Calculations on the reaction La-O + H2O → La-OH + H-O of one molecule with one La-O bond in La$_{2}$Hf$_{2}$O$_{7}$ (amorphous) (at one 2.5 Å bond picked for a low product, with the attacked La bonded to 7 O, and the leaving O to 2 Hf and 1 La at angles of 105° and 108° to the bond, before the molecule comes) with r2SCAN+rVV10 (remark: a learned potential made the glass) yield a Bader charge on the attacked La atom of 2.16 e and a Bader charge q(O) of the leaving atom of -1.32 e.

With RPBE on r2SCAN geometries, we obtain for vacancy-assisted tin migration in hexagonal B$_{2}$Zr (P6/mmm) (substitutional on the Zr site, paired with V_Zr) (remark: the same calculation in r2SCAN missed its lab check; may not be converged with the cell's size) a diffusion activation energy at constant vacancy concentration of 4.48 eV.